1. orthorhombic ordered ZnSe₀.₁₂₅Te₀.₈₇₅ (space group Pmm2): optB88-vdW+U mh* (harmonic average over directions) 0.223 m_0, median photon energy hν for optical transitions 4.366 eV
2. PtCu3Al4 (space group Im-3m): DFT (PBEsol) average DOS within approximately ±0.2 eV of the Fermi level 0.209 states/eV per atom
3. orthorhombic ordered Ga₀.₂Al₀.₈Sb₀.₂As₀.₈ (space group Imm2): DFT (r2SCAN) average volume per atom 24.0 Å³/atom
4. Zr4GaSnC2 (space group P-6m2): SevenNet-l3i5 (machine-learned potential) arithmetic mean of the Voigt and Reuss shear moduli 58.54 GPa, E_VRH 152.4 GPa, elastic constant C11 207.8 GPa, elastic constant C12 92.30 GPa, elastic constant C13 89.60 GPa, elastic constant C33 193.7 GPa